Simulation summary

polar orthorhombic (Pca21) ZrO2 with Al on 6.25% of the cation sites and compensating vacancies on 1.56% of the O sites, (001) film at -2% biaxial strain, one quasi-random Zr30Al2O63 cell, lowest unconstrained path found for polarization reversal in 32 formula units by DFT (LDA) (remark: not checked against measurements) → polarisation switching barrier 35.5 meV per formula unit
polar orthorhombic ZrO$_2$ (space group Pca2_1) with 6.25% of the cations replaced by Lu and 6.25% by Nb, zero external stress, one special quasi-random Zr$_{28}$Lu$_2$Nb$_2$O$_{64}$ cell, domain-wall-free switching with interchange of the spacer and polar layers by HSE06 on r2SCAN+rVV10 geometries (remark: not checked against measurements; the band's highest image may be no saddle; may be too low, as this method's own top may lie elsewhere; another path to the same state is lower) → polarisation switching barrier 34.2 meV per formula unit
Hf$_{0.5}$Zr$_{0.5}$O$_2$ (Pca2₁) doped with Ce at 6.25% of the cation sublattice, biaxially strained (+2%) (001) film, single Hf$_{15}$Zr$_{15}$Ce$_2$O$_{64}$ SQS, coherent polarization reversal through the tetragonal structure by HSE06 on r2SCAN+rVV10 geometries (remark: not checked against measurements; the tetragonal structure is no minimum here, so the path may pass by others) → polarisation switching barrier 52.9 meV per formula unit
polar orthorhombic Hf$_{0.5}$Zr$_{0.5}$O$_2$ (S.G. 29, Pca21), 1.56% O site vacancies, uncompensated, zero pressure, single Hf$_{16}$Zr$_{16}$O$_{63}$ SQS realization, uniform (no nucleation or domain walls) switching via Pbcm with through-plane O displacement past the cations by r2SCAN+rVV10 (remark: not checked against measurements) → polarisation switching barrier 138.1 meV per formula unit, energy difference between the reversed and initial states at fixed dopant positions 0.0 meV per formula unit, c-axis spontaneous polarization, half the polarization change on switching 66.3 μC/cm2